Simulation summary

ordered ScPdGa₁.₅Al₀.₅ in Cm | DFT-r2SCAN | mean net atomic charge of Sc from Bader analysis 1.57 e | mean net atomic charge of Pd from Bader analysis -1.72 e | mean net atomic charge of Ga from Bader analysis -0.32 e | mean net atomic charge of Al from Bader analysis 1.26 e
Pb4Zr3TiO12 in I4mm | DFT-r2SCAN | mean net atomic charge of Pb from Bader analysis 1.39 e | mean net atomic charge of Zr from Bader analysis 2.64 e | mean net atomic charge of Ti from Bader analysis 2.31 e | mean net atomic charge of O from Bader analysis -1.32 e
Co3Be2Si in P-3m1 | DFT-r2SCAN | mean net atomic charge of Co from Bader analysis -1.21 e | mean net atomic charge of Be from Bader analysis 1.58 e | mean net atomic charge of Si from Bader analysis 0.47 e
BaSr₃Ga in C2/m | DFT-r2SCAN | mean net atomic charge of Ba from Bader analysis 0.86 e | mean net atomic charge of Sr from Bader analysis 0.55 e | mean net atomic charge of Ga from Bader analysis -2.50 e
NaMgMnCl₆ in C2/c | r²SCAN+U | mean net atomic charge of Na from Bader analysis 0.90 e | mean net atomic charge of Mg from Bader analysis 1.74 e | mean net atomic charge of Mn from Bader analysis 1.62 e | mean net atomic charge of Cl from Bader analysis -0.71 e
Y3Sc2Ge3 in P63/mcm | DFT-r2SCAN | mean net atomic charge of Y from Bader analysis 1.43 e | mean net atomic charge of Sc from Bader analysis 1.43 e | mean net atomic charge of Ge from Bader analysis -2.23 e
V3CS3 in P21/m | DFT-r2SCAN | mean net atomic charge of V from Bader analysis 1.50 e | mean net atomic charge of C from Bader analysis -1.78 e | mean net atomic charge of S from Bader analysis -0.91 e
La4Ir2Te in R-3m | r²SCAN+rVV10 | mean net atomic charge of La from Bader analysis 1.28 e | mean net atomic charge of Ir from Bader analysis -1.94 e | mean net atomic charge of Te from Bader analysis -1.24 e
TaV₆Mo₅ in Cmmm | DFT-r2SCAN | mean net atomic charge of Ta from Bader analysis -0.04 e | mean net atomic charge of V from Bader analysis 0.58 e | mean net atomic charge of Mo from Bader analysis -0.69 e
Rb₃La₂YTe₆ in C2/m | r²SCAN+rVV10 | mean net atomic charge of Rb from Bader analysis 0.78 e | mean net atomic charge of La from Bader analysis 1.76 e | mean net atomic charge of Y from Bader analysis 1.89 e | mean net atomic charge of Te from Bader analysis -1.29 e
Cm5Nb2O12 in C2/m | DFT-r2SCAN | mean net Bader charge per curium atom 2.13 e | mean net atomic charge of Nb from Bader analysis 2.62 e | mean net atomic charge of O from Bader analysis -1.32 e
ZnMnGa₄S₈ in C2 | DFT-r2SCAN | mean net atomic charge of Zn from Bader analysis 0.97 e | mean net atomic charge of Mn from Bader analysis 1.23 e | mean net atomic charge of Ga from Bader analysis 1.32 e | mean net atomic charge of S from Bader analysis -0.94 e
RbCaCdCl₅ in C2/c | r²SCAN+rVV10 | mean net atomic charge of Rb from Bader analysis 0.88 e | mean net atomic charge of Ca from Bader analysis 1.60 e | mean net atomic charge of Cd from Bader analysis 1.18 e | mean net atomic charge of Cl from Bader analysis -0.73 e
K₃CeAc₂O₆ in C2/m | r²SCAN+U | mean net atomic charge of K from Bader analysis 0.81 e | mean net atomic charge of Ce from Bader analysis 2.03 e | mean net atomic charge of Ac from Bader analysis 2.16 e | mean net atomic charge of O from Bader analysis -1.46 e
Y3CoNi8 in R-3m | DFT-r2SCAN | mean net atomic charge of Y from Bader analysis 1.57 e | mean net atomic charge of Co from Bader analysis -0.55 e | mean net atomic charge of Ni from Bader analysis -0.52 e
Na₃LiWO₅ in P-1 | DFT-r2SCAN | mean net atomic charge of Na from Bader analysis 0.87 e | mean net atomic charge of Li from Bader analysis 0.90 e | mean net atomic charge of W from Bader analysis 3.09 e | mean net atomic charge of O from Bader analysis -1.32 e